Relaxed structures from a DFT study of these cases:
- a Ga dangling bond (backed by three N) with Ge in place of the Ga near the interface of SiO2 on the polar faces of GaN
- a Ga dangling bond (backed by three N) near the interface of SiO2 on the polar faces of GaN

They can include metastable forms and reference structures, such as a clean host or a free molecule. Learned potentials proposed many of the starting structures, and made any amorphous part.

A periodic cell (Ga78GeH5N75O73Si33, charge -2), relaxed in r2SCAN:
265
Lattice="11.4786 0 0 -0.4415 11.4701 0 0.483 -0.349 25.1699" pbc="T T T"
N 2.314 8.886 0.415
N 8.472 7.241 0.502
N 4.611 11.156 0.588
N 9.396 4.218 0.681
N 6.266 4.918 0.723
N 3.239 5.771 0.702
N 0.13 6.515 0.706
N 5.427 8.054 0.674
N 1.907 0.501 0.829
N 1.028 3.506 0.832
N 10.726 9.604 0.81
N 7.738 10.397 0.826
N 10.332 1.224 0.887
N 7.217 1.962 0.876
N 4.134 2.76 0.947
Ga 4.087 9.389 1.214
Ga 8.032 5.468 1.268
Ga 1.895 7.1 1.26
Ga 10.271 7.776 1.257
Ga 7.215 8.59 1.328
Ga 1.046 10.128 1.318
Ga 6.776 0.154 1.387
Ga 3.737 0.923 1.35
Ga 8.996 2.468 1.434
Ga 2.783 4.031 1.43
Ga 11.138 4.774 1.362
Ga 5.018 6.241 1.364
Ga 0.581 1.742 1.494
Ga 5.904 3.225 1.517
Ga 9.472 10.927 1.492
N 8.088 5.531 3.244
N 1.923 7.087 3.228
N 10.275 7.816 3.232
N 4.117 9.356 3.202
N 6.782 0.16 3.335
N 3.706 0.927 3.313
N 11.171 4.76 3.307
N 5.019 6.294 3.295
N 7.218 8.576 3.269
N 1.046 10.109 3.266
N 0.609 1.716 3.401
N 8.982 2.474 3.373
N 5.904 3.228 3.42
N 2.796 4.016 3.352
N 9.444 10.886 3.403
Ga 3.245 5.813 3.94
Ga 0.147 6.561 3.904
Ga 8.534 7.296 3.943
Ga 5.442 8.088 3.924
Ga 2.375 8.855 3.929
Ga 1.938 0.417 3.968
Ga 10.318 1.208 4.034
Ga 7.226 1.94 4.02
Ga 4.119 2.716 3.996
Ga 1.027 3.51 3.998
Ga 9.402 4.273 3.974
Ga 6.346 5.034 3.986
Ga 10.767 9.581 3.956
Ga 7.667 10.355 3.983
Ga 4.572 11.118 3.963
N 1.93 0.42 5.902
N 7.227 1.951 5.944
N 4.129 2.726 5.925
N 1.037 3.499 5.913
N 9.407 4.271 5.911
N 6.347 5.036 5.922
N 3.271 5.81 5.869
N 0.164 6.562 5.857
N 8.541 7.306 5.893
N 5.468 8.087 5.881
N 2.388 8.865 5.875
N 10.78 9.597 5.894
N 7.679 10.359 5.924
N 4.585 11.126 5.909
N 10.329 1.2 5.96
Ga 2.802 4.032 6.532
Ga 11.187 4.77 6.537
Ga 1.943 7.075 6.509
Ga 10.309 7.827 6.545
Ga 6.797 0.165 6.579
Ga 3.685 0.931 6.56
Ga 0.632 1.709 6.596
Ga 8.995 2.476 6.583
Ga 5.905 3.246 6.571
Ga 8.099 5.537 6.613
Ga 5.026 6.308 6.576
Ga 7.23 8.582 6.583
Ga 4.151 9.346 6.574
Ga 1.055 10.12 6.584
Ga 9.457 10.869 6.582
N 2.804 4.053 8.435
N 1.972 7.077 8.426
N 6.816 0.172 8.515
N 3.685 0.942 8.485
N 0.665 1.717 8.523
N 8.998 2.466 8.501
N 5.911 3.254 8.506
N 11.186 4.761 8.456
N 5.046 6.307 8.525
N 10.303 7.83 8.481
N 7.246 8.587 8.534
N 4.176 9.346 8.529
N 1.065 10.125 8.531
N 9.485 10.865 8.514
N 8.09 5.53 8.569
Ga 0.201 6.555 9.019
Ga 4.096 2.765 9.062
Ga 2.381 8.834 9.149
Ga 4.587 11.176 9.117
Ga 10.371 1.212 9.166
Ga 7.234 1.97 9.166
Ga 1.07 3.523 9.183
Ga 9.443 4.234 9.168
Ga 3.264 5.793 9.173
Ga 8.56 7.314 9.213
Ga 5.506 8.061 9.219
Ga 10.795 9.584 9.209
Ga 7.723 10.378 9.193
Ga 1.944 0.44 9.284
Ga 6.314 5.013 9.251
N 4.026 2.813 10.937
N 0.255 6.588 10.883
N 10.381 1.21 11.037
N 7.193 1.978 11.107
N 1.092 3.634 11.083
N 9.435 4.207 11.103
N 3.295 5.798 11.077
N 2.438 8.823 11.091
N 7.766 10.383 11.121
N 4.594 11.2 11.062
N 8.557 7.292 11.194
N 5.53 8.081 11.233
N 10.836 9.52 11.191
N 2.001 0.407 11.256
N 6.271 4.986 11.258
Ga 4.188 9.404 11.48
Ga 11.209 4.864 11.618
Ga 6.84 0.18 11.731
Ga 3.758 1.073 11.714
Ga 9.035 2.386 11.746
Ga 5.765 3.134 11.704
Ga 10.396 7.668 11.652
Ga 9.577 10.923 11.727
Ga 8.087 5.454 11.766
Ga 1.952 7.03 11.768
Ga 7.311 8.65 11.909
Ga 1.127 10.087 11.876
Ge 2.779 4.051 12.009
Ga 4.953 6.299 11.959
Ga 0.62 1.811 12.212
O 10.707 5.979 13.108
O 4.919 1.994 13.172
H 1.769 6.884 13.274
O 6.024 11.093 13.397
O 8.785 1.804 13.462
O 10.048 11.186 13.469
O 8.208 5.292 13.561
O 1.359 9.606 13.618
O 7.415 8.893 13.729
O 4.761 6.414 13.796
Si 9.641 5.511 14.245
Si 9.591 0.721 14.36
Si 6.895 10.25 14.46
Si 4.918 2.357 14.767
O 6.016 3.571 14.884
Si 2.244 9.426 14.926
O 10.077 4.155 14.993
O 3.078 8.039 15.02
O 3.335 10.64 14.963
Si 3.862 6.625 15.119
O 8.082 11.18 15.086
O 3.459 2.852 15.259
O 2.756 5.415 15.274
O 9.622 6.742 15.313
O 10.459 1.543 15.484
O 5.356 1.111 15.704
O 0.921 3.392 15.718
O 5.825 10.028 15.683
Si 10.827 3.06 15.909
Si 2.433 3.941 15.871
Si 4.567 11.009 15.949
O 7.334 5.75 16.048
Si 6.739 4.224 16.174
O 1.362 9.522 16.272
Si 8.483 6.858 16.432
O 4.717 6.675 16.552
O 7.85 3.191 16.718
O 8.093 8.426 16.651
O 10.349 9.876 16.89
O 5.596 4.345 17.327
O 10.304 3.222 17.473
O 2.632 4.044 17.463
Si 0.358 9.587 17.495
Si 8.867 9.588 17.486
O 4.096 10.788 17.486
O 7.898 10.857 17.735
Si 5.221 5.836 17.862
O 9.07 6.409 17.878
Si 8.779 3.101 18.048
O 0.411 8.176 18.321
O 0.813 10.793 18.507
O 6.551 6.337 18.707
O 8.501 1.729 18.853
Si 2.673 4.803 18.864
O 4.019 5.715 18.939
Si 4.748 -0.184 19.002
Si 7.875 0.251 19.029
O 9.233 9.12 19.008
O 8.33 4.279 19.09
O 1.391 5.773 19.083
Si 8.094 5.887 19.062
O 6.283 0.274 19.188
O 3.858 1.153 19.24
Si 0.929 7.253 19.547
O 2.72 3.609 19.942
O 3.893 10.052 19.997
Si 1.08 -0.2 20.053
O 2.232 7.957 20.202
Si 3.021 2.068 20.287
Si 9.319 10.044 20.342
O 1.569 1.315 20.363
O 8.015 10.996 20.371
O 10.562 11.076 20.428
O 8.565 6.539 20.464
O 11.199 7.059 20.634
Si 2.769 9.312 20.908
O 1.507 10.319 21.026
Si 9.738 7.307 21.278
O 9.449 8.894 21.456
O 3.934 2.192 21.619
O 5.332 0.05 22.322
O 3.209 8.899 22.422
Si 4.826 1.502 22.766
O 9.655 6.744 22.82
O 5.727 8.99 23.388
O 6.057 2.266 23.505
O 4.925 4.491 23.491
O 11.078 4.61 23.519
O 2.338 5.09 23.542
O 1.097 7.688 23.515
O 9.801 2.251 23.593
O 8.373 4.418 23.607
O 6.985 6.591 23.644
O 1.133 1.212 23.707
O 7.801 -0.226 23.771
O 4.296 6.935 23.786
Si 2.288 8.723 23.768
O 8.331 8.663 23.816
O 1.686 10.241 23.841
Ga 5.609 10.733 23.77
O 9.924 10.677 23.793
O 3.703 1.095 23.929
Ga 0.765 5.928 23.923
Si 8.538 7.078 23.94
Si 9.806 3.789 24.031
Ga 6.613 4.024 23.95
Ga 10.871 0.915 24.093
Si 3.79 5.412 24.081
Si 5.749 7.592 24.078
Si 2.331 0.316 24.247
Si 8.46 10.198 24.229
H 7.678 1.577 25.02
H 1.519 3.106 24.979
H 11.153 9.368 24.963
H 4.688 2.431 25.101

A periodic cell (Ga78GeH5N75O73Si33, charge +2), relaxed in r2SCAN:
265
Lattice="11.4786 0 0 -0.4415 11.4701 0 0.483 -0.349 25.1699" pbc="T T T"
N 2.306 8.858 0.442
N 8.462 7.213 0.514
N 4.596 11.127 0.609
N 9.385 4.194 0.717
N 3.224 5.746 0.734
N 0.12 6.492 0.73
N 5.413 8.023 0.696
N 6.251 4.894 0.759
N 10.714 9.574 0.832
N 1.893 0.473 0.857
N 10.318 1.198 0.918
N 7.199 1.937 0.908
N 1.015 3.481 0.866
N 7.724 10.364 0.851
N 4.114 2.737 0.983
Ga 10.254 7.747 1.248
Ga 4.075 9.361 1.209
Ga 3.724 0.894 1.343
Ga 8.017 5.446 1.263
Ga 1.883 7.077 1.262
Ga 7.202 8.559 1.32
Ga 1.034 10.1 1.31
Ga 6.761 0.123 1.378
Ga 8.981 2.441 1.434
Ga 2.767 4.01 1.444
Ga 11.126 4.752 1.363
Ga 5.001 6.216 1.372
Ga 0.568 1.713 1.501
Ga 5.886 3.199 1.529
Ga 9.457 10.899 1.491
N 4.096 9.329 3.228
N 3.684 0.901 3.343
N 11.151 4.734 3.338
N 8.064 5.508 3.268
N 4.991 6.268 3.327
N 1.902 7.059 3.262
N 10.254 7.788 3.253
N 7.195 8.546 3.286
N 1.026 10.08 3.287
N 6.758 0.131 3.353
N 0.589 1.688 3.436
N 8.956 2.447 3.399
N 2.771 3.988 3.393
N 9.423 10.854 3.426
N 5.874 3.201 3.455
Ga 3.221 5.787 3.941
Ga 0.123 6.538 3.892
Ga 8.511 7.273 3.932
Ga 5.419 8.064 3.913
Ga 2.354 8.829 3.924
Ga 10.747 9.551 3.942
Ga 1.919 0.383 3.954
Ga 10.29 1.177 4.015
Ga 7.198 1.906 4.006
Ga 4.091 2.685 3.995
Ga 1.001 3.484 3.995
Ga 9.375 4.25 3.956
Ga 6.322 5.01 3.974
Ga 7.641 10.324 3.964
Ga 4.551 11.088 3.952
N 1.906 0.383 5.929
N 9.375 4.251 5.925
N 6.315 5.01 5.941
N 3.237 5.776 5.915
N 0.133 6.536 5.887
N 8.513 7.285 5.913
N 5.434 8.06 5.905
N 2.358 8.838 5.906
N 10.756 9.567 5.913
N 7.644 10.33 5.936
N 4.556 11.095 5.936
N 10.292 1.168 5.979
N 7.187 1.92 5.958
N 4.09 2.696 5.975
N 1.004 3.469 5.958
Ga 3.661 0.887 6.544
Ga 0.598 1.659 6.535
Ga 8.951 2.457 6.537
Ga 5.88 3.223 6.539
Ga 2.77 4.002 6.513
Ga 11.143 4.755 6.501
Ga 1.907 7.054 6.492
Ga 10.275 7.803 6.534
Ga 9.42 10.825 6.543
Ga 6.766 0.132 6.564
Ga 8.065 5.52 6.589
Ga 5.002 6.286 6.553
Ga 7.197 8.556 6.565
Ga 4.121 9.317 6.568
Ga 1.022 10.085 6.574
N 1.932 7.057 8.446
N 6.776 0.14 8.538
N 3.655 0.898 8.527
N 0.62 1.658 8.533
N 8.941 2.457 8.481
N 5.864 3.231 8.514
N 2.744 4.013 8.527
N 11.143 4.735 8.481
N 10.273 7.804 8.504
N 7.207 8.561 8.546
N 9.446 10.818 8.51
N 8.047 5.512 8.573
N 5.005 6.279 8.55
N 4.137 9.316 8.562
N 1.028 10.1 8.575
Ga 10.277 1.171 9.032
Ga 4.093 2.703 8.995
Ga 0.963 3.457 8.992
Ga 0.161 6.54 9.015
Ga 7.187 1.943 9.129
Ga 9.379 4.221 9.137
Ga 3.233 5.812 9.095
Ga 4.566 11.124 9.13
Ga 1.923 0.394 9.247
Ga 6.286 4.988 9.234
Ga 8.521 7.294 9.201
Ga 5.476 8.041 9.209
Ga 2.349 8.809 9.151
Ga 10.754 9.551 9.211
Ga 7.686 10.343 9.17
N 10.278 1.204 10.917
N 0.238 6.527 10.887
N 3.973 2.772 10.958
N 7.136 1.963 11.085
N 9.402 4.203 11.084
N 3.221 5.711 11.128
N 2.393 8.775 11.112
N 7.753 10.372 11.128
N 4.549 11.155 11.123
N 8.516 7.28 11.185
N 5.484 8.038 11.242
N 1.96 0.408 11.324
N 6.23 4.951 11.259
N 10.801 9.495 11.261
N 0.978 3.448 11.431
Ge 2.71 3.992 11.38
Ga 4.143 9.342 11.514
Ga 6.822 0.163 11.714
Ga 8.943 2.418 11.682
Ga 11.102 4.885 11.67
Ga 10.347 7.615 11.694
Ga 9.543 10.911 11.693
Ga 3.769 1.008 11.809
Ga 0.447 1.501 11.823
Ga 5.783 3.132 11.772
Ga 8.047 5.459 11.767
Ga 1.867 7.027 11.83
Ga 7.28 8.625 11.909
Ga 1.102 10.019 11.935
Ga 4.992 6.275 12.003
O 10.615 6.08 13.083
O 10.989 0.348 13.217
O 4.866 2.062 13.171
H 1.718 6.847 13.329
O 8.938 1.981 13.434
O 6.641 -0.106 13.456
O 8.167 5.317 13.551
O 7.324 8.953 13.697
O 1.427 9.735 13.675
O 4.776 6.298 13.793
Si 9.818 0.931 14.281
Si 9.575 5.597 14.268
Si 7.043 10.385 14.421
O 8.504 11.103 14.72
Si 4.913 2.464 14.792
O 6.039 3.644 14.843
O 3.204 8.1 14.833
O 10.106 4.247 14.947
Si 2.376 9.491 14.946
O 3.513 10.665 14.927
O 3.423 3.008 15.119
Si 3.901 6.669 15.115
O 2.728 5.525 15.248
O 9.599 6.844 15.286
O 10.559 1.688 15.492
O 5.313 1.244 15.746
O 0.935 3.527 15.674
O 6.069 10.309 15.722
Si 2.441 4.062 15.889
Si 10.85 3.221 15.954
O 7.349 5.845 16.008
Si 4.678 11.11 15.983
Si 6.762 4.317 16.151
O 1.545 9.518 16.31
Si 8.487 6.954 16.45
O 4.731 6.758 16.529
O 8.157 8.532 16.649
O 7.883 3.289 16.681
O 10.499 9.842 16.832
O 5.597 4.433 17.273
O 10.311 3.373 17.481
O 2.675 4.112 17.456
Si 0.485 9.564 17.511
Si 9.021 9.646 17.481
O 4.161 10.805 17.475
O 8.129 10.984 17.656
Si 5.241 5.918 17.855
O 9.086 6.465 17.866
Si 8.775 3.2 18.051
O 0.506 8.139 18.295
O 0.897 10.773 18.523
O 6.574 6.431 18.663
O 8.528 1.814 18.816
Si 2.73 4.837 18.895
O 4.044 5.794 18.921
Si 4.851 -0.209 19.018
Si 7.994 0.298 18.974
O 9.368 9.183 18.998
O 6.403 0.218 19.094
O 8.299 4.359 19.083
O 1.431 5.764 19.15
Si 8.104 5.971 19.064
O 3.989 1.136 19.292
Si 0.974 7.26 19.58
O 2.867 3.615 19.914
O 4.004 10.01 19.989
Si 1.18 -0.172 20.062
O 2.261 7.989 20.23
O 1.642 1.36 20.302
Si 3.114 2.072 20.294
O 8.128 11.061 20.321
Si 9.416 10.091 20.352
O 8.572 6.617 20.457
O 10.675 11.092 20.473
O 11.216 7.098 20.635
Si 2.853 9.329 20.924
O 1.65 10.403 21.044
Si 9.759 7.349 21.289
O 9.471 8.936 21.468
O 3.95 2.204 21.67
O 5.341 0.046 22.324
O 3.243 8.902 22.451
Si 4.833 1.488 22.802
O 9.659 6.744 22.817
O 5.725 8.964 23.417
O 4.921 4.465 23.524
O 1.114 7.654 23.523
O 6.056 2.238 23.573
O 9.771 2.226 23.641
O 11.07 4.586 23.556
O 2.327 5.041 23.579
O 1.126 1.194 23.744
O 8.371 4.426 23.655
O 6.972 6.561 23.659
O 7.793 -0.244 23.812
O 4.277 6.91 23.814
O 8.321 8.632 23.837
Si 2.295 8.699 23.769
O 9.921 10.649 23.836
Ga 5.606 10.709 23.762
Ga 0.763 5.903 23.925
Si 8.53 7.044 23.936
O 1.668 10.205 23.875
O 3.709 1.048 23.961
Ga 6.61 4.004 23.963
Ga 10.861 0.892 24.1
Si 9.797 3.769 24.055
Si 3.779 5.382 24.099
Si 5.737 7.56 24.088
Si 8.451 10.168 24.243
Si 2.323 0.286 24.259
H 7.652 1.56 25.05
H 1.51 3.081 25.011
H 11.14 9.345 24.984
H 4.675 2.416 25.136

A periodic cell (Ga78GeH5N75O73Si33, charge +4), relaxed in r2SCAN:
265
Lattice="11.4786 0 0 -0.4415 11.4701 0 0.483 -0.349 25.1699" pbc="T T T"
N 2.306 8.856 0.427
N 8.46 7.218 0.511
N 4.596 11.129 0.609
N 9.384 4.197 0.707
N 6.254 4.902 0.748
N 3.228 5.744 0.724
N 0.119 6.492 0.713
N 5.411 8.024 0.684
N 1.893 0.473 0.849
N 10.711 9.574 0.826
N 7.722 10.365 0.847
N 10.317 1.197 0.906
N 7.198 1.94 0.894
N 1.013 3.481 0.86
N 4.109 2.734 0.963
Ga 10.253 7.747 1.244
Ga 4.071 9.359 1.208
Ga 3.718 0.893 1.349
Ga 8.022 5.453 1.267
Ga 1.877 7.077 1.255
Ga 7.201 8.561 1.317
Ga 1.03 10.1 1.308
Ga 6.763 0.126 1.382
Ga 8.982 2.446 1.427
Ga 2.762 4.01 1.443
Ga 11.125 4.755 1.358
Ga 4.999 6.224 1.375
Ga 0.564 1.714 1.495
Ga 5.881 3.203 1.515
Ga 9.456 10.9 1.487
N 10.256 7.785 3.246
N 4.097 9.327 3.221
N 6.758 0.129 3.348
N 3.686 0.899 3.338
N 11.154 4.733 3.329
N 8.065 5.505 3.262
N 4.993 6.265 3.321
N 1.905 7.056 3.253
N 7.196 8.544 3.281
N 1.028 10.078 3.28
N 0.59 1.686 3.427
N 8.958 2.446 3.389
N 5.875 3.2 3.437
N 2.775 3.986 3.384
N 9.424 10.852 3.419
Ga 3.223 5.782 3.95
Ga 0.128 6.534 3.9
Ga 8.516 7.269 3.939
Ga 5.424 8.06 3.924
Ga 2.357 8.824 3.93
Ga 10.752 9.546 3.948
Ga 1.921 0.379 3.965
Ga 10.295 1.173 4.023
Ga 7.201 1.903 4.009
Ga 4.095 2.681 4.005
Ga 1.005 3.479 4.001
Ga 9.383 4.245 3.963
Ga 6.326 5.003 3.982
Ga 7.645 10.319 3.971
Ga 4.554 11.083 3.96
N 1.907 0.382 5.928
N 9.38 4.249 5.921
N 6.316 5.007 5.936
N 3.239 5.772 5.912
N 0.135 6.532 5.883
N 8.515 7.282 5.908
N 5.436 8.057 5.902
N 2.359 8.835 5.901
N 10.759 9.565 5.908
N 7.646 10.328 5.931
N 4.557 11.093 5.931
N 10.295 1.166 5.976
N 7.188 1.919 5.952
N 4.092 2.695 5.97
N 1.007 3.467 5.951
Ga 8.951 2.457 6.548
Ga 2.767 4 6.535
Ga 11.147 4.751 6.519
Ga 1.908 7.054 6.503
Ga 10.275 7.803 6.545
Ga 6.766 0.132 6.576
Ga 3.662 0.888 6.559
Ga 0.6 1.663 6.556
Ga 5.879 3.222 6.554
Ga 8.065 5.519 6.6
Ga 5.001 6.284 6.568
Ga 7.196 8.556 6.577
Ga 4.121 9.317 6.58
Ga 1.023 10.086 6.588
Ga 9.421 10.825 6.556
N 1.936 7.054 8.447
N 6.778 0.138 8.537
N 3.658 0.896 8.528
N 0.624 1.659 8.537
N 8.942 2.454 8.481
N 5.866 3.228 8.516
N 2.743 4.008 8.53
N 11.149 4.729 8.486
N 10.277 7.802 8.501
N 7.209 8.559 8.545
N 9.449 10.815 8.51
N 8.049 5.509 8.571
N 5.008 6.275 8.552
N 4.14 9.314 8.559
N 1.032 10.097 8.576
Ga 10.281 1.168 9.043
Ga 4.094 2.701 9.013
Ga 0.165 6.537 9.025
Ga 7.189 1.94 9.143
Ga 0.964 3.453 9.05
Ga 9.383 4.218 9.149
Ga 3.235 5.807 9.108
Ga 4.568 11.121 9.145
Ga 6.288 4.984 9.248
Ga 8.526 7.291 9.211
Ga 5.478 8.038 9.222
Ga 2.354 8.806 9.164
Ga 10.758 9.546 9.226
Ga 7.691 10.34 9.182
Ga 1.927 0.392 9.262
N 10.279 1.202 10.922
N 0.243 6.528 10.892
N 3.978 2.771 10.969
N 7.139 1.961 11.09
N 9.404 4.201 11.089
N 3.226 5.711 11.134
N 2.4 8.774 11.118
N 7.757 10.369 11.132
N 4.552 11.153 11.127
N 8.52 7.277 11.183
N 5.487 8.038 11.243
N 1.965 0.407 11.327
N 6.234 4.948 11.261
N 10.802 9.493 11.262
N 0.979 3.447 11.389
Ge 2.719 3.994 11.393
Ga 4.147 9.342 11.536
Ga 6.826 0.161 11.726
Ga 8.945 2.416 11.695
Ga 11.103 4.888 11.677
Ga 10.35 7.612 11.711
Ga 9.545 10.909 11.709
Ga 3.776 1.006 11.829
Ga 0.447 1.492 11.832
Ga 5.789 3.13 11.791
Ga 8.048 5.459 11.777
Ga 1.871 7.027 11.842
Ga 7.284 8.621 11.916
Ga 1.104 10.017 11.943
Ga 4.999 6.274 12.011
O 10.613 6.087 13.083
O 10.989 0.344 13.22
O 4.875 2.053 13.177
H 1.718 6.84 13.34
O 8.928 1.963 13.438
O 6.636 -0.136 13.46
O 8.167 5.323 13.557
O 7.334 8.938 13.701
O 1.427 9.73 13.676
O 4.788 6.299 13.796
Si 9.817 0.924 14.292
Si 9.578 5.596 14.276
Si 7.048 10.368 14.431
O 8.507 11.091 14.724
Si 4.921 2.459 14.803
O 6.046 3.64 14.845
O 3.207 8.098 14.826
O 10.113 4.236 14.928
Si 2.379 9.488 14.946
O 3.516 10.662 14.925
O 3.431 3.002 15.126
Si 3.909 6.671 15.117
O 2.74 5.522 15.245
O 9.61 6.837 15.298
O 10.561 1.683 15.495
O 0.941 3.524 15.658
O 6.07 10.294 15.729
O 5.324 1.236 15.75
Si 10.857 3.22 15.947
Si 2.444 4.06 15.884
O 7.356 5.842 16.017
Si 4.683 11.102 15.98
Si 6.767 4.314 16.156
O 1.546 9.517 16.309
O 4.74 6.766 16.529
Si 8.492 6.953 16.457
O 8.156 8.532 16.645
O 7.887 3.286 16.686
O 10.492 9.848 16.831
O 5.597 4.435 17.274
O 10.321 3.383 17.474
O 2.661 4.123 17.455
Si 0.478 9.567 17.5
Si 9.013 9.647 17.478
O 4.164 10.799 17.475
O 8.118 10.983 17.656
Si 5.25 5.922 17.853
O 9.09 6.478 17.879
Si 8.789 3.205 18.048
O 0.5 8.147 18.295
O 0.891 10.771 18.522
O 6.577 6.43 18.674
O 8.55 1.817 18.818
Si 2.728 4.859 18.885
O 4.044 5.808 18.914
Si 4.853 -0.186 19.003
Si 7.994 0.311 18.969
O 9.361 9.184 18.998
O 6.399 0.254 19.093
O 8.31 4.36 19.085
Si 8.107 5.97 19.07
O 1.435 5.784 19.164
O 3.974 1.152 19.269
Si 0.97 7.277 19.58
O 2.865 3.637 19.911
Si 1.159 -0.161 20.047
O 4.014 10.054 20.013
Si 3.076 2.083 20.247
O 2.252 8.024 20.235
O 1.606 1.381 20.262
Si 9.399 10.091 20.349
O 8.115 11.066 20.321
O 8.575 6.607 20.473
O 10.665 11.086 20.484
O 11.22 7.12 20.647
Si 2.846 9.364 20.915
O 1.655 10.45 21.049
Si 9.757 7.36 21.284
O 9.448 8.942 21.474
O 3.882 2.177 21.655
O 5.445 0.105 22.314
O 3.241 8.948 22.457
Si 4.788 1.5 22.768
O 9.678 6.763 22.828
O 5.694 8.967 23.409
O 5.988 2.308 23.533
O 4.931 4.467 23.502
O 11.085 4.562 23.544
O 1.129 7.636 23.498
O 8.394 4.442 23.628
O 2.325 5.015 23.578
O 1.126 1.207 23.745
O 9.747 2.216 23.651
O 6.973 6.543 23.658
O 7.782 -0.236 23.819
O 4.293 6.885 23.78
O 8.273 8.632 23.837
Si 2.28 8.707 23.757
O 9.914 10.642 23.833
Ga 5.598 10.706 23.789
O 3.72 0.974 23.929
Ga 0.758 5.894 23.9
Si 8.536 7.048 23.928
O 1.612 10.193 23.882
Si 9.804 3.762 24.043
Ga 6.642 4.097 23.955
Ga 10.857 0.889 24.079
Si 3.766 5.375 24.097
Si 5.741 7.558 24.077
Si 8.443 10.167 24.236
Si 2.303 0.271 24.251
H 7.677 1.554 25.037
H 1.503 3.084 25.004
H 11.138 9.347 24.978
H 4.665 2.412 25.117
